compound & space group & system & functional & remark & result \\
\hline
Ag7Cu & P4/mmm & neutral Ag vacancy (site 2 of 4), 32-atom cell, Cu-rich & r2SCAN+SOC & doubtful: it includes the strain energy of another functional's geometry & formation energy 0.9 eV \\
ZrNi2Cu & I4/mmm & (100) surface, 7.6 Å film & MACE-MPA-0 (machine-learned potential) & - & surface energy 1.7 J/m2 \\
In4Al3P3As4 & Cm & - & DFT-LDA & - & theoretical widest gap near the Fermi level 0.313 eV; theoretical gap between filled and empty levels 0.313 eV \\
AlHg$_{2}$AgTe$_{4}$ & I$\bar{4}$2m, no. 121 & - & r²SCAN & - & theoretical band gap 0.5 eV \\
ordered Mg$_{0.25}$Zn$_{0.75}$S & P3m1, no. 156 & P$_{\mathrm{S}}$ (site 7 of 8), sublattice concentration 1/24 & r2SCAN+D3(BJ) & - & net spin moment of the cell 1 μB; largest spin moment on one atom 0.462 μB \\
Ca2SiO4 & C2/c & (001) surface, 14.9 Å film & r2SCAN+rVV10 & - & electron affinity 2.3 eV \\
AgPdY$_{2}$ & P4/mmm, no. 123 & neutral V$_{\mathrm{Pd}}$, simulation box of 32 atoms & r²SCAN & - & mean outward shift of the defect site's first shell of neighbours 0.000 Å; largest shift of a host atom 0.018 Å \\
U2Co2Sn & P4/mbm & (100) surface, 3.6 Å film & GGA-PBEsol & - & work function 3.0 eV \\